DFT results

According to DFT-r2SCAN, K<sub>2</sub>Pt<sub>2</sub>Ge (C2/c) has a magnetic moment per atom of 0.00 μB per atom.
At the DFT-PBEsol level, Pt4ZnSi3 (Pmn21) shows a magnetic moment per atom of 0.00 μB per atom.
At the r2SCAN+rVV10 level, Y<sub>4</sub>Te<sub>3</sub>I (Cmmm) shows a magnetic moment per atom of 0.00 μB per atom.
At the DFT-r2SCAN level, Mn2Co4GeSi (P4/mmm) shows a magnetic moment per atom of 1.25 μB per atom.
According to r2SCAN+rVV10, half-Heusler ZrIrSb has a magnetic moment per atom of 0.00 μB per atom.
According to r2SCANh, MgZnIn<sub>4</sub>Ge<sub>2</sub>N<sub>8</sub> (P-4) has a magnetic moment per atom of 0.00 μB per atom.
At the DFT-r2SCAN level, K<sub>2</sub>AgAuTe<sub>2</sub> (C2/m) shows a magnetic moment per atom of 0.00 μB per atom.
According to DFT-r2SCAN, Zn<sub>2</sub>HfTiN<sub>4</sub> (Pc) has a magnetic moment per atom of 0.00 μB per atom.
At the DFT-r2SCAN level, Tl<sub>2</sub>Ta<sub>2</sub>SiBAsO<sub>12</sub> (P2<sub>1</sub>2<sub>1</sub>2<sub>1</sub>) shows a magnetic moment per atom of 0.00 μB per atom.
According to r2SCAN+U, LuAlMoO<sub>6</sub> (Pna2<sub>1</sub>) has a magnetic moment per atom of 0.00 μB per atom.
At the r2SCAN+rVV10 level, Zn<sub>4</sub>Al<sub>13</sub>O<sub>22</sub>(NO<sub>2</sub>)<sub>2</sub>F (P-1) shows a magnetic moment per atom of 0.00 μB per atom.
At the r2SCAN+rVV10 level, Na2TiCl6 (P-3m1) shows a magnetic moment per atom of 0.00 μB per atom.
At the DFT-PBEsol level, ZrTi3N3 (Cm) shows a magnetic moment per atom of 0.00 μB per atom.
According to DFT-r2SCAN, La<sub>3</sub>IrO<sub>7</sub> (Cmcm) has a magnetic moment per atom of 0.00 μB per atom.
At the DFT-r2SCAN level, Sc<sub>2</sub>TiN<sub>3</sub> (C2/m) shows a magnetic moment per atom of 0.00 μB per atom.
According to DFT-HSE06, SrCdInSbO<sub>6</sub> (R3) has a magnetic moment per atom of 0.00 μB per atom.
According to r2SCAN+D4, CoGeTe<sub>4</sub> (P-3m1) has a magnetic moment per atom of 0.00 μB per atom.
According to r2SCAN+rVV10, TlIn<sub>3</sub>S<sub>3</sub> (Pnnm) has a magnetic moment per atom of 0.00 μB per atom.
According to DFT-r2SCAN, Ag3Ge2Si3P6 (I-43m) has a magnetic moment per atom of 0.00 μB per atom.
According to r2SCAN+U, Fe<sub>2</sub>Cr<sub>3</sub>O<sub>12</sub> (R-3) has a magnetic moment per atom of 0.00 μB per atom.
At the r2SCAN+rVV10 level, PdSiSe (Pca2<sub>1</sub>) shows a magnetic moment per atom of 0.00 μB per atom.
At the DFT-r2SCAN level, LiBaYCd<sub>3</sub>Sb<sub>4</sub> (P2<sub>1</sub>/m) shows a magnetic moment per atom of 0.00 μB per atom.
According to DFT-r2SCAN, Hf2GaC (P63/mmc) has a magnetic moment per atom of 0.00 μB per atom.
At the r2SCAN+rVV10 level, SbNOF6 (#2) shows a magnetic moment per atom of 0.00 μB per atom.
At the DFT-r2SCAN level, ZnIn<sub>6</sub>SbO<sub>12</sub> (R-3) shows a magnetic moment per atom of 0.00 μB per atom.
At the DFT-r2SCAN level, Ba<sub>2</sub>MgIrO<sub>6</sub> (Fm-3m) shows a magnetic moment per atom of 0.00 μB per atom.
At the r2SCAN+rVV10 level, Ba<sub>3</sub>Si<sub>4</sub>P<sub>6</sub> (P2<sub>1</sub>/m) shows a magnetic moment per atom of 0.00 μB per atom.
At the DFT-r2SCAN level, LiSr4CeCd4As7 (P63/mmc) shows a magnetic moment per atom of 0.00 μB per atom.
According to DFT-HSE06, AgPa<sub>3</sub>N<sub>4</sub>S<sub>2</sub> (I-4m2) has a magnetic moment per atom of 0.00 μB per atom.
According to DFT-HSE06, yttrium oxysulfide (P6<sub>3</sub>/mmc) has a magnetic moment per atom of 0.00 μB per atom.
According to r2SCAN+rVV10, AuAsTe (C2/c) has a magnetic moment per atom of 0.00 μB per atom.
According to DFT-r2SCAN, Mn3Sb (I4/mmm) has a magnetic moment per atom of 0.00 μB per atom.